Computed values

WFe4Sr5O15 (C2/m) was studied in r²SCAN with spin–orbit coupling, where its magneto-crystalline anisotropy energy density K_MCA equals 0.018 MJ/m³ and its magnetic anisotropy energy (MAE) equals 0.0086 meV per magnetic atom.
Within r²SCAN shifted to the HSE06 gap, Zr3Cd3AgF20 (P6_3/m) is found to have an Abbe value of 3.6.
WSe2 (tungsten diselenide) (P-6m2) was studied in r²SCAN with spin–orbit coupling (remark: The undoped crystal's own electrons and holes change the coefficient by 10 μV/K or more up to 10¹⁸ per cm³ at 900 K, and the second set's often at heavier doping and lower temperature too. Those values hang on the gap, and on giving electrons and holes the same relaxation time. r2SCAN usually makes a gap too narrow. HSE06 gives these bands a gap of 1.42 eV), where its thermoelectric power of the undoped crystal at 600 K with density-of-states scattering equals 144 μV/K and its thermoelectric power of the undoped crystal at 900 K with density-of-states scattering equals 180 μV/K.
Within r2SCAN, Bi2HoLi3S6 (C2/m) (remark: 4f levels left out) is found to have a computed electronic band gap Eg with SOC included of 1.66 eV and a computed min. direct gap (incl. SOC) of 2.01 eV.
MgCu2SiS4 (I-42m) was studied in GW (G₀W₀@r²SCAN), where its computed band gap equals 3.13 eV. Experiment gives MgCu2SiS4 (orthorhombic, Pmn21) a band gap of 3.2 eV.
Within HSE06 with spin–orbit coupling, conduction electrons in SnCd2SiAs4 (I-42m) is found to have a S at carrier concentration 1e+18 cm⁻³ and T = 900 K of -108 μV/K, a S at carrier concentration 1e+19 cm⁻³ and T = 900 K of -167 μV/K and a S at carrier concentration 1e+20 cm⁻³ and T = 900 K of -132 μV/K.
197Au Mössbauer spectroscopy of SnAuBa (Imm2) was studied in r2SCAN, where its Au Mössbauer ΔEQ equals 5.06 mm/s, its Vzz at the Au nucleus equals 47.6 ×10²¹ V/m² and its EFG asymmetry (Au) equals 0.12.
Conduction electrons in NiMoP8 (P-31c) was studied in r²SCAN with spin–orbit coupling (remark: The undoped crystal's own electrons and holes change the coefficient by 10 μV/K or more up to 10²⁰ per cm³ at 300 K, up to 10²¹ at 600 K and up to 10²¹ at 900 K, and the second set's often at heavier doping and lower temperature too. Those values, of which some even have their sign reversed, hang on the overlap, and on giving electrons and holes the same relaxation time. r2SCAN can close a real gap), where its S at carrier concentration 1e+18 cm⁻³ and T = 600 K equals 8 μV/K, its S at carrier concentration 1e+19 cm⁻³ and T = 600 K equals 7 μV/K and its S at carrier concentration 1e+20 cm⁻³ and T = 600 K equals 0 μV/K.
Cu2O (cuprous oxide) (P2_1/m) was studied in HSE06 with spin–orbit coupling, where its conductivity-to-relaxation-time ratio (undoped, most conductive direction, 300 K) equals 0.0018 ×10¹⁸ per Ω m s, its conductivity-to-relaxation-time ratio (undoped, most conductive direction, 600 K) equals 0.16 ×10¹⁸ per Ω m s, its conductivity-to-relaxation-time ratio (undoped, most conductive direction, 900 K) equals 0.87 ×10¹⁸ per Ω m s, its undoped electrical conductivity normalised by relaxation time τ (second principal axis, 300 K) equals 0.0015 ×10¹⁸ per Ω m s, its undoped electrical conductivity normalised by relaxation time τ (second principal axis, 600 K) equals 0.13 ×10¹⁸ per Ω m s and its undoped electrical conductivity normalised by relaxation time τ (second principal axis, 900 K) equals 0.72 ×10¹⁸ per Ω m s.
Within r2SCAN, AlInAu2Sc2Li2 (P-4m2) is found to have a Vzz at the Au nucleus of -7.20 ×10²¹ V/m² and an EFG asymmetry (Au) of 0.96.
La_Ba in BaZrO3 (barium zirconate) (I4/mcm) (in the growth regime where the defect forms most readily) was studied in r²SCAN with HSE06 band edges (remark: further charges may be stable), where its formation energy with the Fermi level at midgap equals -1.42 eV.
Within r²SCAN with spin–orbit coupling, La3FeIn3Ge2 (P-62m) is found to have a m_orb(La) for M ∥ [210] of -0.004 μB.
Mg_Ga in NbGaSr2O6 (I4/m) (in the growth regime where the defect forms most readily) was studied in r²SCAN with HSE06 band edges, where its formation energy with the Fermi level at midgap equals -0.39 eV.
Within r2SCAN, delta-yttrium sulfide is found to have a polaron effective mass m*p (electron) of 1.1 m_0 and a m* (hole polaron) of 1.6 m_0.
SrIrPdSn2 (P4/nmm) was studied in r2SCAN, where its size of the Ir NMR quadrupolar coupling CQ equals 39.0 MHz and its maximum iridium nuclear quadrupole resonance (NQR) frequency equals 19.5 MHz.
Mn5P (Cmmm) was studied in r²SCAN with spin–orbit coupling, where its magneto-crystalline anisotropy energy density K_MCA equals 0.087 MJ/m³ and its magnetic anisotropy energy (MAE) equals 0.0087 meV per magnetic atom.
Sr_Hf in Sr7HfB6O18 (R-3) (in the growth regime where the defect forms most readily) was studied in r²SCAN with HSE06 band edges (remark: further charges may be stable), where its formation energy with the Fermi level at midgap equals -0.18 eV.
ordered Hg0.5Zn0.5Se (Pmn2_1) was studied in r²SCAN+rVV10, where its Vzz at the Hg nucleus equals -5.38 ×10²¹ V/m², its EFG asymmetry (Hg) equals 0.40, its size of the Hg NMR quadrupolar coupling CQ equals 50.3 MHz and its maximum mercury nuclear quadrupole resonance (NQR) frequency equals 25.8 MHz.
Within r2SCAN, the 193Ir Mössbauer spectrum of Fe5IrSi2 (P-4m2) is found to have an Ir Mössbauer ΔEQ of -0.10 mm/s, a Vzz at the Ir nucleus of -0.63 ×10²¹ V/m² and an EFG asymmetry (Ir) of 0.00.
193Ir Mössbauer spectroscopy of IrRuMg4La2 (Amm2) was studied in r2SCAN, where its Ir Mössbauer ΔEQ equals 4.64 mm/s, its Vzz at the Ir nucleus equals 29.5 ×10²¹ V/m² and its EFG asymmetry (Ir) equals 0.36.
197Au Mössbauer spectroscopy of InAuTe2 (Pbcn) was studied in r²SCAN+rVV10, where its Au Mössbauer ΔEQ equals -5.16 mm/s, its Vzz at the Au nucleus equals -48.5 ×10²¹ V/m² and its EFG asymmetry (Au) equals 0.13.
193Ir Mössbauer spectroscopy of IrVTi2 (P4/mmm) was studied in r2SCAN, where its Ir Mössbauer ΔEQ equals -3.05 mm/s, its Vzz at the Ir nucleus equals -19.8 ×10²¹ V/m² and its EFG asymmetry (Ir) equals 0.00.
Within r2SCAN, Zn2AuPt (Cmmm) is found to have a Vzz at the Pt nucleus of 10.2 ×10²¹ V/m², an EFG asymmetry (Pt) of 0.47, a Vzz at the Au nucleus of -17.4 ×10²¹ V/m², an EFG asymmetry (Au) of 0.52, a size of the Au NMR quadrupolar coupling CQ of 230 MHz and a maximum gold nuclear quadrupole resonance (NQR) frequency of 120 MHz.
Within r2SCAN, BiY3O3 (C2/m) is found to have a polaron effective mass m*p (electron) of 2.5 m_0 and a m* (hole polaron) of 0.43 m_0.